When an O atom (neighbours In at 2.07 Å (which has 4 O), In at 2.16 Å (5 O), In at 2.18 Å (6 O); 3.63 Å from the defect) at an O vacancy holding two H (charge 0; as two H on metals; the missing O was bonded to 2 Ga and 2 Zn; nearest metals Ga at 1.8 Å, Zn at 2.1 Å, Ga at 2.7 Å, Zn at 2.7 Å and Zn at 3.6 Å) in low-density amorphous InGaZnO4 (5.24 g/cm³) is calculated with HSE06 on r²SCAN geometries (remark: such values missed their lab check; a learned potential made the glass; includes a lasting rearrangement of the glass), the ¹⁷O quadrupole coupling constant (C_Q) is 4.96 MHz and the quadrupolar asymmetry parameter η_Q is 0.25.

When an O atom (bonded to 2 In and 1 Ga; 3.98 Å from the defect) at interstitial H (charge -1; as a hydroxyl; nearest metals Zn at 2.3 Å, Ga at 2.4 Å, Zn at 2.7 Å, In at 2.8 Å and Ga at 2.8 Å) in amorphous phase of In-Ga-Zn-O with 3:1:2 cation stoichiometry is calculated with LAK on r²SCAN geometries (remark: such values missed their lab check; a learned potential made the glass; it may ionize in a larger cell; metals trap two of the electrons, and in HSE06 such forms are almost never as stable as charge +1; includes a lasting rearrangement of the glass), the ¹⁷O quadrupole coupling constant (C_Q) is 5.36 MHz.

When an O atom (neighbours Zn at 1.96 Å (which has 5 O), In at 2.11 Å (6 O), In at 2.13 Å (3 O); 3.06 Å from the defect) at an O vacancy holding one H (charge -1; as H on metal; the missing O was bonded to 3 In and 1 Zn; nearest metals In at 1.7 Å, In at 2.0 Å, In at 2.3 Å, In at 3.5 Å and In at 3.9 Å) in amorphous phase of In-Ga-Zn-O with 10:1:1 cation stoichiometry is calculated with r2SCAN (remark: such values missed their lab check; a learned potential made the glass; it may ionize in a larger cell; metals trap two of the electrons, and in HSE06 such forms are almost never as stable as charge +1), the ¹⁷O quadrupole coupling constant (C_Q) is 4.60 MHz and the quadrupolar asymmetry parameter η_Q is 0.84.

We ran HSE06 on r²SCAN geometries on an O atom (bonded to 2 In, 1 Ga and 1 Zn; 3.15 Å from the defect) at interstitial H (charge -1; as a hydroxyl; nearest metals In at 2.3 Å, Zn at 2.5 Å, In at 2.6 Å, Zn at 2.8 Å and In at 2.9 Å) in amorphous In-Ga-Zn oxide (In:Ga:Zn = 4:2:3) (remark: such values missed their lab check; a learned potential made the glass; metals trap two of the electrons, and in HSE06 such forms are almost never as stable as charge +1; includes a lasting rearrangement of the glass) and found that its ¹⁷O quadrupole coupling constant (C_Q) is 2.49 MHz.

We ran r2SCAN on an O atom (bonded to 4 Zn; 2.42 Å from the defect) at an O vacancy (charge +2; the missing O was bonded to 4 Zn; nearest metals Zn at 1.9 Å, Zn at 2.4 Å, Zn at 2.7 Å, Zn at 2.8 Å and Ga at 3.1 Å) in amorphous GaZnO_x (Ga/Zn = 1/5) (remark: such values missed their lab check; a learned potential made the glass; includes a lasting rearrangement of the glass) and found that its ¹⁷O quadrupole coupling constant (C_Q) is -1.77 MHz and its quadrupolar asymmetry parameter η_Q is 0.15.

We ran HSE06 on r²SCAN geometries on an O atom (bonded to 1 In and 2 Ga at 1.86 to 2.19 Å) in amorphous phase of In-Ga-Zn-O with 1:4:1 cation stoichiometry (pristine structure from quench run 2) (remark: such values missed their lab check; a learned potential made the glass) and found that its ¹⁷O quadrupole coupling constant (C_Q) is 6.67 MHz.

When an O atom (bonded to 4 In at 2.09 to 2.33 Å) in amorphous In2O3 (defect-free, quenched sample 3) is calculated with HSE06 on r²SCAN geometries (remark: such values missed their lab check; a learned potential made the glass), the ¹⁷O quadrupole coupling constant (C_Q) is -1.60 MHz.

When an O atom (bonded to 3 In and 1 Zn; 3.69 Å from the defect) at an O vacancy (charge 0; the missing O was bonded to 2 In, 1 Ga and 1 Zn; nearest metals Ga at 1.6 Å, In at 1.8 Å, Zn at 2.3 Å, In at 2.7 Å and In at 3.5 Å) in amorphous In-Ga-Zn oxide (In:Ga:Zn = 5:1:6) is calculated with HSE06 on r²SCAN geometries (remark: such values missed their lab check; a learned potential made the glass), the ¹⁷O quadrupole coupling constant (C_Q) is 2.46 MHz.